Calculated properties

titanium(III) oxyfluoride [Pmmn] by r²SCAN+rVV10 → volumetric mass density 4.10 g/cm^3, E_coh 6.24 eV per atom [experimental value: TiOF (rutile, P42/mnm): density 4.22 g/cm³ (X-ray density, X-ray cell)]
BaSe3 [P-421m] by r²SCAN+rVV10 → E_form -1.27 eV per atom